{"formula": "HgBi2 (10-10) surface", "sg": "No. 164", "case": "11.7 Å film", "xc": "v2-sregTM", "work function φ [eV]": 4.20}
{"formula": "Hf5Co4Zn (110) surface", "sg": "No. 123", "case": "8.9 Å film", "xc": "HSE06 hybrid DFT", "remark": "doubtful", "work function φ [eV]": 4.13}